First-principles data

According to hybrid DFT (HSE06), a neutral V_Ti center (site 1 of 5) in Ti5CrC2N4 (P1, no. 1) (24 atoms/cell) has an electronic density of states near the Fermi level (within about 0.4 eV) of 0.147 states/eV per atom, a near-EF spin polarization of -3.59 %, a total magnetization of the cell of 4.907 μ_B and a largest on-site spin moment of 2.512 μ_B.
According to DFT (r2SCAN), a neutral Al_C center (site 1 of 3) in HfTi5AlC3 (R3m, no. 160) (40 atoms/cell) has an electronic density of states near the Fermi level (within about 0.4 eV) of 0.525 states/eV per atom.
At the DFT (r2SCAN) level, a (100)-oriented surface of Ca4Pd2N (I4/mmm, no. 139) (4.7 Å thick layer) shows an electronic density of states near the Fermi level (within about 0.2 eV) of 0.458 states/eV per atom.
According to DFT (r2SCAN), the (100) surface of RhNiCu2 (I-4m2) (3.6 Å film) (remark: doubtful) has an electron work function of 4.9 eV.
According to DFT (r2SCAN), Zr substituting for Ti in Ta5Ti2C7 (R-3m) (25% Zr) has a unit-cell parameter a of 3.151 angstrom, a unit-cell parameter c of 53.96 angstrom, an average bond length at the dopant site (6 nearest neighbors) of 2.306 angstrom and a relative change in volume per atom of 1.741 %.
According to HSE12, a (11-20)-oriented surface of KBiSTe (R3m, no. 160) (4.3 Å thick layer) has a theoretical Eg (direct) of 2.989 eV.
According to r2SCAN+SOC, a (100)-oriented surface of Zr3N2 (Immm, no. 71) (9.8 Å thick layer) has an electron work function of 3.0 eV.
According to DFT (r2SCAN), a (10-11)-oriented surface of Sr4In2Ga (R-3m, no. 166) (4.8 Å thick layer) has a surface energy σ of 0.6 J/m^2.
According to hybrid DFT (HSE06), a N_C center in Si2C (I4_1/amd, no. 141) (1 in every 10 substituted) has an electronic density of states near the Fermi level (within about 0.4 eV) of 0.103 states/eV per atom.
According to BEEF-vdW, a neutral V_La center (next to 2 Pt, 1 S and 3 Se) in La6PtSe3S2 (P-1, no. 2) (36 atoms/cell) has an electronic density of states near the Fermi level (within about 0.4 eV) of 0.714 states/eV per atom.
At the vdW-DF-cx level, WMo2S5Te (Cm, no. 8) shows an effective mass of electrons of 0.66 m_0.
At the DFT-LDA level, a P_Te center (site 2 of 2) in Y4SiSbTe2 (P2/m, no. 10) (25% P doping) shows an electronic density of states near the Fermi level (within about 0.4 eV) of 0.252 states/eV per atom.